Calculated properties

HSE06 run on Al2B6N5P3 in P3m1, +2% [1-100] uniaxial strain, lateral dimensions fixed finished: strong-absorption edge at α = 10 × 10⁴ cm⁻¹ = 4.342 eV, 589 nm reflectivity = 19.42 %, n at 589 nm = 2.576, 589 nm extinction coefficient = 0.010, n at 193 nm = 3.264, 193 nm extinction coefficient = 1.032
SOGGA run on CaCuBi in P63mc (remark: without LO-TO splitting) finished: highest Γ-point phonon frequency = 229 cm-1